DFT results

NbPdS3 [C2/c] by r2SCAN+rVV10 -> theoretical density 5.22 g/cm³, energy above the convex hull of competing phases 16 meV/atom, atomization energy per atom 5.01 eV atom⁻¹, D(E_F) 0.20 per eV per atom
Co2IrO4 [Imma] by r2SCAN+U -> volume 11.1 Å³/atom
La2Fe3Ga9 [Cmcm] by r²SCAN -> bulk elastic modulus 83 GPa
VNiC [Pmma] by r²SCAN (remark: the magnetic order is undecided) -> largest atomic magnetic moment 0.80 Bohr magnetons, spontaneous magnetization 0.27 T, absolute spin polarisation at the Fermi level 45 %, energy change from FM to the most stable non-FM ordering 0.0 meV per magnetic atom